DFT results

[DFT (r2SCAN)] Cl replacing Si at the (112)[1-10] STGB in C11b WSi2, Γ = 1/0.82 atoms/nm² (remark: not checked against measurements; the solute relaxes over 1 Å off that site): segregation energy from a substitutional site in bulk WSi2 (negative if bound) (most stable site) = -2.47 eV
[DFT (PBEsol)] As substituting for Si at the coincidence interface of tetragonal WSi2(110) with Ti-terminated TiN(111), one solute atom per 0.71 nm², matched at 4:9 surface cells, rotated by 0.2°, TiN strained by 1.2% and 0.4% (remark: not checked against measurements; an idealized interface, with no sites tried inside the TiN): segregation energy from a substitutional site in bulk WSi2 (negative if bound) (most stable site) = -0.63 eV